compound, space group, method, mean atomic volume [Å^3/atom]
cubic Rb4HI3, Pm-3m, r2SCAN meta-GGA, 47.9